Task: estimate the GGA-PBEsol result for TiAl3 (space group Pmmm).
Answer: bulk elastic modulus 104 GPa
In the lab, TiAl3 (tI8, I4/mmm) shows a bulk modulus of 105.6 GPa (polycrystal, average of single-crystal constants).

Q: What does SevenNet-l3i5 (machine-learned potential) give for RbK2H2F (space group I4/mmm)?
A: The heat of formation is -1.03 eV/atom.

Q: What does LDA give for hexagonal TaB2 (remark: without LO-TO splitting)?
A: The highest Γ-point phonon frequency is 828 cm-1.

Task: estimate the r2SCAN+SOC result for Rh2Sn3Pb (space group Fmm2) (under 6 GPa pressure).
Answer: mean density of states in a window of roughly ±0.2 eV centred on EF 0.368 states/eV per atom

Task: estimate the HSE result for CdMg4SSe4 (space group I-4m2).
Answer: theoretical minimum direct band gap 3.003 eV and harmonic mean of the directional hole effective masses 0.641 m0

Q: What does TM give for AlAs (space group P42/mnm)?
A: The theoretical minimum direct band gap is 1.648 eV.
Experiment gives AlAs (F-43m) a smallest direct gap of 2.9 eV (300 K).

Q: What does r²SCAN give for Hf2ZrRu3Fe3Si3 (space group Imm2) (remark: doubtful)?
A: The me* is 0.81 m0.

Task: estimate the GGA-PBEsol result for CoPt8 (space group I4/mmm) (+1.5% biaxial strain in the (001) plane, other dimensions held).
Answer: magnetic moment per atom 0.45 Bohr magnetons per atom